Simulation summary

Crystal  Case  Method  Remark  Built-in potential difference at zero D field (electron SBH, top minus bottom) [V]
polar orthorhombic Hf₀.₅Zr₀.₅O₂(111) thin film (space group Pca2_1) with platinum (111) top and bottom electrodes shorted together  6 cation planes thick, ordered alloy, fcc Pt strained to fit the film, abrupt single-domain model, polarization counted from cubic fluorite, with 1/2 O added for each outermost cation at its top interface  PBEsol on r2SCAN+rVV10 geometries  not checked against measurements; an electrode reconstructed; such voltages were far off in lab checks, mostly with the wrong sign  0.73